Computed values

[r²SCAN+rVV10] bare anatase-phase TiO₂ (101) substrate, Br atom (bonded to Ti of the surface; accepting an H bond from O) of reacted HBr (split into Br (on Ti) and H (on O)), areal coverage of 0.86 per square nanometer (remark: other products may be lower): bond length between adsorbate Br and surface Ti = 2.48 Å, H···acceptor distance of the hydrogen bond accepted from O = 2.47 Å, vertical offset Δz from the highest non-H atom of the pre-adsorption surface = 1.7 Å
[r²SCAN+rVV10] pristine RuAl (110) facet, Br atom (bonded to Ti, and to Ru of the surface; one of 4 alike) of intact adsorbed TiBr4, areal coverage of 1.00 per square nanometer (remark: partly dissociated, with a bond stretched by over 18%; at best metastable, as a reacted form is lower): d(Br–Ti) = 2.56 Å, bond length between adsorbate Br and surface Ru = 2.61 Å, vertical offset Δz from the highest non-H atom of the pre-adsorption surface = 2.7 Å
[r²SCAN+rVV10] amorphous Al2O3 with 7.2 OH per nm², Br atom (bonded to Ti; one of 2 alike) of intact adsorbed TiBr4, coverage 0.90 per nm² (remark: one small patch, and a learned potential made the glass; the surface is metastable, as it has a lower form; partly dissociated, with a bond stretched by over 18%; a bond of the surface opens): d(Br–Ti) = 2.45 Å, vertical offset Δz from the highest non-H atom of the pre-adsorption surface = 2.2 Å